r2SCAN+rVV10 run on Rb2KAlP2 in Ibam, #72 finished: average net Bader charge per Rb atom = 0.73 e, average net Bader charge per K atom = 0.72 e, average net Bader charge per Al atom = 2.06 e, average net Bader charge per P atom = -2.13 e